First-principles data

According to PBEsol, substitutional Y (Ir site) at the 1/2⟨110⟩ dislocation of edge character in cubic Ir (Fm-3m) (Burgers vector 1/2⟨110⟩, line along ⟨112⟩, glide plane (111), one defect per 9.4 Å of line) has a nearest-neighbor distance of Y at the dislocation core of 2.89 Å, a Loewdin partial charge of the yttrium atom at the dislocation core of -0.12 e, a lowest-energy site to core center distance of 3.0 Å and an excess Voronoi cell volume at its preferred segregation site in the solute-free core of 5.1 %.

According to r²SCAN+rVV10 on rev-vdW-DF2 geometries, an ordered monolayer of the phosphonic acid C12H24F3O3P (R-PO(OH)2 → RPO3H* + ½ H2, R = 12,12,12-trifluorododecyl) on bare Ag(111) (4.63 molecules per nm², 1 per cell) (remark: not checked against measurements) has a ΔE_rxn per molecule (vs uncoated surface + gas, negative if favourable) of -2.39 eV and a surface work function prior to functionalisation of 4.53 eV.

According to PBEsol on HSE06 geometries, the Zr–Ca complex (Zr_Ga–Ca_Ga) in beta-Ga2O3 (charge +1, spin 1/2, on the Ga site with 6 O at a mean 2.00 Å and the Ga site with 6 O at a mean 2.00 Å, about C1 symmetry, nucleus: Zr with 6 O at 1.96 to 2.18 Å, part of the defect, 5.15 Å from the atom with the most spin) (remark: the isotropic part is numerically unsure by about 3 MHz; the isotropic part lacks core polarization) has a ⁹¹Zr isotropic hyperfine coupling constant of 0.12 MHz.

At the HSE06 level, As on In's site in zinc-blende InP (F-43m) (charge +1, 1 unpaired electron) (remark: from a small supercell, whose images affect the defect strongly) shows a distance between As and its nearest P neighbour of 2.46 Å, a spring constant for stretching between arsenic and the closest phosphorus atom of 3.9 eV/Å², an arsenic–phosphorus separation for the 2nd through 4th closest neighboring phosphorus atoms of 2.47 Å and a bond-stretching force constant between arsenic and each of its 2nd to 4th closest phosphorus atoms of 3.2 eV/Å².

According to HISS, Ge on Si's site near the interface of pseudomorphic Si0.75Ge0.25 on Si(001) (0.7 Å into the Si from interface 1, at a site bonded to 4 Si, Fermi level at the VBM of Si0.75Ge0.25, against Ge and Si) (remark: one site in one model; not checked against measurements) has a ΔEf, charge state 0 of 0.01 eV.

According to binary-encounter-Bethe (BEB) theory on G0W0 levels//ωB97X-D3(BJ), gaseous NiHF (name: fluorohydridonickel) (remark: not checked against measurements) has a maximum total electron ionization cross section σ_max of 5.06 Å² and an electron energy at which the ionization cross section peaks of 114 eV.

According to HSE06, Mn substituting for Ti in tetragonal TiPbO3 (with the pure elements as reservoirs) (remark: a hybrid suits this metal reservoir poorly; not checked against measurements) has a defect formation energy E^f for a mid-gap Fermi level of 4.21 eV, a most stable charge state with the Fermi level at midgap of -2 e, a formation energy in the 0 charge state with the Fermi level at the valence band maximum of 4.88 eV, a formation energy in the -1 charge state with the Fermi level at the valence band maximum of 5.84 eV, a formation energy in the -2 charge state with the Fermi level at the valence band maximum of 7.33 eV and a formation energy in the -3 charge state with the Fermi level at the valence band maximum of 10.24 eV.

At the HSE06 level, carbon on the nitrogen site near the Al2O3/GaN(0001) interface (6.1 Å into the GaN from interface 2, the N face, (000-1), of GaN against Al2O3) (remark: one site in one model; this method missed its lab check) shows an Et − Ev (+1/0), GaN of 0.13 eV and an Et − Ev (0/-1), GaN of 0.80 eV.

At the r²SCAN molecular dynamics level, the recoil ejection of GeH from the surface of Si0.5Ge0.5(100) with each dimer's Si capped by OH and its Ge by H, in an anti-aligned (alternating-side) pattern along the row (kick along the outward normal to the group GeH as a whole, which has 2 Ge-Ge and 1 Ge-Si bonds to the surface and whose Ge lies 2.09 Å below the highest atom, 1.22 nm² cell at 0 K, one trajectory after a recoil of 8.068 eV, the departing fragment being the kicked atoms with any ligands that hung on them, less any that have broken away) shows a vertical rise of the escaping fragment at 11.8 fs of 0.53 Å, a vertical rise of the escaping fragment at 23.8 fs of 1.02 Å, a vertical rise of the escaping fragment at 38.8 fs of 1.52 Å, a vertical rise of the escaping fragment at 57.61 fs of 2.02 Å, a vertical rise of the escaping fragment at 81.94 fs of 2.52 Å and a vertical rise of the escaping fragment at 108.11 fs of 3.01 Å.

At the rev-vdW-DF2//r²SCAN+rVV10 level, the etch step (*Ge)3GeH + N2O(g) → (*Ge)2GeH-O-*Ge + N2(g) (N2O inserting O into the Ge-Ge back bond) on Ge(111) with a single hydrogen atom chemisorbed on each first-layer germanium atom (1.25 nm² cell) (remark: r2SCAN+rVV10 missed its lab check on barriers; a lower path may exist) shows an E(TS) − E(adsorbed reactants) of 1.92 eV, a transition-state energy minus the sum of the isolated reactant energies of 1.77 eV, a backward activation energy Ea,b (adsorbed products as reference) of 3.78 eV and an effective barrier (largest energy rise from an earlier to a later state along the pathway, including desorption) of 1.92 eV.

According to r²SCAN+rVV10, initially bare Si(100), with buckled dimers (p(2×2)), after adsorbing 6.8 HCl per nm² (1.18 nm² cell) (remark: a rebuilt layer, which a real surface needn't reach) has a mean net atomic charge (Bader) before modification, surface Si that gains 1 added H neighbours of -0.10 e and a ⟨q_Bader⟩ after modification, surface Si coordinated by 1 added H of 0.74 e.

According to HSE06, an oxygen divacancy (V_O–V_O) in ZrHfO4 (Pc) (on the O site with 2 Hf + 2 Zr neighbours at a mean 2.19 Å and the O site with 2 Hf + 2 Zr neighbours at a mean 2.19 Å, net spin 1 μB at charge -1 and 0 μB at charge -2, in a metastable form at charge -2) (remark: one charge is never the lowest (negative U); the host also self-traps holes; such values missed their lab check) has a luminescence band width at 0 K for capture of a hole by the defect with charge -2 of 0.43 eV.

According to DD-RSH-CAM, Ca substituting for B in monoclinic Al7BN8 (Cm) (an ordered alloy) (remark: this method missed its lab check on levels) has a zero-phonon line for electron capture in charge state 0 of 4.78 eV, a Franck–Condon relaxation energy on electron trapping by the 0 charge state of 0.86 eV, an average vibrational quantum for electron capture by a centre of charge 0 of 81 meV, a lower-bound Huang-Rhys factor for capture of an electron by the defect with charge 0 of 10.6, a configuration-coordinate crossing-point barrier for electron capture by the 0 charge state of 4.45 eV and an emission maximum assuming radiative electron capture by a center of charge 0 of 3.92 eV.

According to DD-RSH-CAM, a Mn interstitial defect in Al2MgO4 spinel (Fd-3m) (remark: a lower state may be missing; less sure for a partly filled d or f shell; the host's gap may be too wide; this method missed its lab check) has a (+1/-1) transition level above the valence band of 8.59 eV and a (+1/-1) transition level below the conduction band of 0.65 eV.

According to rev-vdW-DF2, the band of the antisymmetric Si-C stretch of CH3 bonded to Si (mixed with the rock of CH3 bonded to Si; 2 modes per cell) at the reacting site after the step SiMe3(NMe2) → SiMe3* + NMe2* on bare monoclinic ZrO2 (-111) slab (1.3 nm² cell) (remark: such values missed their lab check in r2SCAN+rVV10; the product may have lower forms) has an intensity-weighted band center in the harmonic approximation of 664 cm^-1.

According to RPBE//rev-vdW-DF2, Al(CH3)3* on Cl-precovered Ru(0001), 5.9 Cl nm⁻² (1.02 nm² cell) (remark: the same calculation in rev-vdW-DF2 missed its lab check on clean surfaces; an adsorbed state may be short-lived) has a change in adsorption energy relative to the clean surface (positive = weaker binding) of 0.89 eV.

At the rev-vdW-DF2 level, the reaction RhO(cod)* → RhO* + cod* on Rh(100) (cod: 1,5-cyclooctadiene) (remark: this method puts whole depositions too far uphill) shows a reaction energy E_rxn, non-interacting separate adsorbates of 0.45 eV.

According to PW6B95-D3(BJ)//ωB97X-D3(BJ), MoI4 + Zn(C2H5)2 → Mo(C2H5)I3 + Zn(C2H5)I (gas-phase ligand exchange) (remark: not checked against measurements) has an activation enthalpy at 298 K relative to the separated reactants on the triplet surface of -24.6 kJ mol⁻¹.

At the RPBE//rev-vdW-DF2 level, the reaction CH4* → CH3* + H* on Ru/Si-terminated CsCl-type RuSi(110) precovered with 8.2 CH3 per nm² (0.97 nm² cell) (remark: the barrier may be too high, as the path starts above the reactants' lowest state; the surface itself rearranges; the layer rearranges into a higher form than its reference, and a lower one may exist) shows a saddle-point energy with respect to the gaseous reactant of 2.74 eV and a transition-state energy relative to that on the clean surface, both referenced to the gas phase of 1.35 eV.

According to LAK with a full core hole on r²SCAN geometries, an O atom (neighbours Zn at 2.01 Å (which has 5 O), Zn at 2.02 Å (4 O), Zn at 2.12 Å (4 O), In at 2.21 Å (5 O)) in amorphous In-Ga-Zn-O (In:Ga:Zn = 5:1:6) (defect-free, quenched sample 7, 1 eV broadening, energy scale calibrated to ZnO's measured peak) (remark: not checked against measurements; a learned potential made the glass) has an O K-edge absorption cross section at the 1st of 2 peaks of 0.95 Mb and an O K-edge XAS peak cross-section (peak 2 of 2) of 0.76 Mb.

At the r²SCAN+rVV10 on rev-vdW-DF2 geometries level, an ordered monolayer of the sulfonic acid C18H38O3S (R-SO3H → RSO3* + ½ H2, R = octadecyl) on bare (111)-oriented platinum surface (3.75 molecules per nm², 1 per cell) (remark: this kind of calculation missed its lab check; such changes were mostly too negative) shows an overlayer-induced change in work function ΔW of -0.17 eV.

According to ωB97M-V/C-PCM//B3LYP-D4, the aqueous-phase Ge–Ge cleavage reaction of GeH2(GeH3)-GeH3 (a cluster model for Ge) with HF (4 further explicit waters, etchant at 1 mol/L, direct path with no adduct) (remark: this method missed its lab check) has a free energy of the pre-reaction complex with respect to the isolated reactants at 25 °C of 50.2 kJ mol⁻¹ and a Gibbs free energy change from the separated reactants to the product complex at 25 °C of 55.8 kJ mol⁻¹.

According to r2SCAN, near-interfacial oxygen vacancy in the HfO2/GaN(0001) system (4.8 Å into the amorphous HfO2 from interface 1, the Ga face, (0001), of GaN against HfO2, total charge +1, reaction: H in the O vacancy → the vacancy + H on a nearby anion) (remark: one path at one site in one model; not checked against measurements) has a reaction energy of 2.17 eV.

At the optB88-vdW//rev-vdW-DF2 level, the surface reaction CH3CHCHC(a) → CH2CHCHC(a) + H(a) on the Si termination of hexagonal MoSi2(10-11) (remark: not checked against measurements) shows a reaction energy E_rxn, non-interacting separate adsorbates of 0.02 eV.